Formula	Space group	Functional	Crystal density [g/cc]	Cohesion energy [eV atom⁻¹]	DOS at E_F [per eV per atom]
TaPt	Pmma	GGA-PBE	18.93	7.46	0.84